Calculated properties

crystal, system, method, remark, binding energy to the wall (positive if they attract) [eV], size of its energy difference between the two domains [eV]
B_Ga at the 180° (11-20) domain wall in wurtzite GaN, "the armchair inversion boundary, charge 0, one defect per 114 Å² of wall", r2SCAN on r2SCAN+rVV10 geometries, not checked against measurements, 0.265, 0.000
a vacancy of O at the 180° domain wall on (100) in polar orthorhombic (Pca21) ZrO2, "with the tetragonal pattern reversed and the polar layers in register, charge 0, defect at (0.25, 0.25, 0.25) of the non-polar parent's cell, 4-fold O site, one defect per 51 Å² of wall", r2SCAN on r2SCAN+rVV10 geometries, not checked against measurements, 0.113, 0.005